First-principles data

At the r²SCAN on HSE06 geometries level, Mg<sub>Si</sub> in beta-Si<sub>3</sub>N<sub>4</sub> (charge -1, spin 1/2, about Cs symmetry, nucleus: N with 2 Si at 1.74 Å and 1 Mg at 2.01 Å, with the most spin) shows a quadrupole coupling eQVzz/h of ¹⁴N of 4.48 MHz and a net spin on the atom (in its Voronoi cell) of 0.684 electrons.